According to HSE06+D3, Li2HfCl6 (R-3) (-3% uniaxial strain along [11-20], other dimensions held) has a calculated lowest direct band-gap energy E_dir of 5.708 eV, a strain energy of 3.478 meV atom⁻¹ and an applied uniaxial stress (σ > 0 for tension) of -1.554 GPa.
According to PET-MAD-S 1.6 (machine-learned potential), HMg2Sb (P4/nmm, tetragonal) has a ΔHf of -0.23 eV/atom.
At the r²SCAN level, GaLaLi2O4 (I-42m, tetragonal) shows a static dielectric constant ε0 of 14.1.
At the r²SCAN level, B2PSb (R3m, rhombohedral) (uniaxial strain ∥ [0001]: +0.5%) shows a strain energy of 0.349 meV atom⁻¹ and an applied uniaxial stress (σ > 0 for tension) of 1.581 GPa.
According to PBEsol, Ca3MoO6 (C2/m, monoclinic) has a ΔHf of -2.78 eV/atom.
At the PBEsol+D3 level, As2BiSb (R3m, rhombohedral) (remark: doubtful) shows a Fermi-surface average of vF of 5.784 10⁵ m/s.
According to r²SCAN, HfNTa2 (P4/nmm, tetragonal) has a frequency of the lowest Γ-point optical mode (negative values denote imaginary frequencies) of 74.73 1/cm.
According to LDA, ZnCd2O3 (Cc) has a cell volume per atom of 14.1 A^3/atom.
According to PBEsol+U, O4SiTi (I4_1/a, tetragonal) has a direction-averaged optical dielectric constant of 5.910, an isotropically averaged refractive index n(λ → ∞) of 2.431 and a signed birefringence (nε − nω) of -0.028.
At the DD-r2SCANH level, O6SSrZr (P312, trigonal) (shear strain of +2.4% between the [11-20] and [0001] directions) shows a calculated lowest direct band-gap energy E_dir of 5.448 eV.
At the r²SCAN level, O4SbY (I4_1/amd, tetragonal) shows a frequency of the lowest Γ-point optical mode (negative values denote imaginary frequencies) of 64.71 1/cm, a direction-averaged optical dielectric constant of 3.653, an isotropically averaged refractive index n(λ → ∞) of 1.911 and a signed birefringence (nε − nω) of 0.146.
At the rVV10 level, TlSiS3 (P-31m) (+1% biaxial strain in the (0001) plane) shows a calculated band gap Eg of 0.00 eV.
At the PBEsol level, Co2NiSi3 (C2/m, monoclinic) shows a frequency of the lowest Γ-point optical mode (negative values denote imaginary frequencies) of 176.2 1/cm.
At the HSE06 level, RuZn2Zr3 (P4/mmm, tetragonal) shows an electronic density of states near the Fermi level (within about 0.2 eV) of 0.205 states/eV per atom, a modulus of rigidity (Hill average) of 66.99 GPa, a Young's modulus E in the Hill approximation of 172.5 GPa, an elastic constant C11 of 233.8 GPa, an elastic constant C12 of 89.65 GPa and an elastic constant C13 of 101.7 GPa.
According to GLLB-SC, AlAs3Ga2 (I-4m2, tetragonal) (fixed Ga2AlP3 cell) has a calculated band gap Eg of 2.07 eV.
At the HSE06 level, HfMgPtZn (F-43m, cubic) (at 5 GPa) (remark: without LO-TO splitting) shows a top zone-centre optical mode of 285 1/cm.
At the r²SCAN level, Ag4Br2ClH (P2/m, monoclinic) shows a ΔHf of -0.34 eV/atom.
At the r²SCAN level, Ir5Mn (Cmmm, orthorhombic) (remark: without LO-TO splitting) shows a top zone-centre optical mode of 235 1/cm.
According to LDA, SrNiF6 (R-3m) has a frequency of the lowest Γ-point optical mode (negative values denote imaginary frequencies) of -63.61 1/cm.
According to HSE06, Be4Mg3Se2Te5 (R3m) has a calculated lowest direct band-gap energy E_dir of 2.479 eV and a directional harmonic mean hole mass ⟨1/mh*⟩⁻¹ of 0.492 mₑ.
According to Hartree-Fock, NaPt2Se3 (R-3m, rhombohedral) (remark: doubtful: it relaxed to a cell whose proportions differ from the given one's by over 8%; without LO-TO splitting) has a top zone-centre optical mode of 260 1/cm.
At the PBEsol level, Al2MgSe4 (I-42m, tetragonal) shows a cell volume per atom of 24.7 A^3/atom.
According to PET-OMAD-S+D3(BJ) (machine-learned potential), BaMgSbF (P4/nmm) has an orientation-averaged phonon thermal conductivity at 300 K of 3.734 W/mK, a lattice thermal conductivity perpendicular to the c axis at 300 K of 4.264 W/mK, a κL along the c axis at 300 K of 2.675 W/mK and a Tr(κL)/3 at 300 K with zero isotopic mass variance of 3.822 W/mK.
According to PBEsol+DMFT, Br4MgV (P2/m, monoclinic) has a maximum dynamically screened moment of a d shell in the paramagnetic state of 2.989 μ_B and a maximum instantaneous local moment of a d shell of 3.072 μ_B.